ordered Sr0.5Ca0.5LaTe2 in No. 10 by r2SCAN+rVV10 -> DOS at EF with SOC 0.47 per eV per atom
AuCaPdSr in No. 38 by DFT-r2SCAN -> DOS at EF with SOC 0.39 per eV per atom
Ba2Ge3NiPt4 in No. 115 by DFT-r2SCAN -> DOS at EF with SOC 0.55 per eV per atom
Rb2Ni2US4 in C2/m by DFT-r2SCAN -> DOS at EF with SOC 0.52 per eV per atom
InIrRhTi in No. 216 by DFT-r2SCAN -> DOS at EF with SOC 0.54 per eV per atom
Au3Ga4MgSr2 in No. 115 by DFT-r2SCAN -> DOS at EF with SOC 0.47 per eV per atom
IrNi14Sn in No. 38 by DFT-r2SCAN -> DOS at EF with SOC 1.12 per eV per atom
Hf4NiRh in No. 97 by DFT-r2SCAN -> DOS at EF with SOC 1.31 per eV per atom, cohesive energy with SOC 6.11 eV atom⁻¹
AgAu2Pt in No. 65 by DFT-r2SCAN -> DOS at EF with SOC 0.34 per eV per atom
NiRhSn4 in No. 123 by DFT-r2SCAN -> DOS at EF with SOC 0.37 per eV per atom
Y6Sb3PSe2 in C2/m by r2SCAN+rVV10 -> DOS at EF with SOC 0.31 per eV per atom
Ca2PtIrN2 in Pmmm by DFT-r2SCAN -> DOS at EF with SOC 0.28 per eV per atom, cohesive energy with SOC 5.01 eV atom⁻¹
CoIrRu4 in No. 38 by DFT-r2SCAN -> DOS at EF with SOC 0.85 per eV per atom, cohesive energy with SOC 5.86 eV atom⁻¹
Au6GaMg2 in No. 136 by DFT-r2SCAN -> DOS at EF with SOC 0.22 per eV per atom
Ba2Rh3IrO12 in R3m by DFT-r2SCAN -> DOS at EF with SOC 0.40 per eV per atom
AlCuPt2Y in No. 119 by DFT-r2SCAN -> DOS at EF with SOC 0.41 per eV per atom, cohesive energy with SOC 5.29 eV atom⁻¹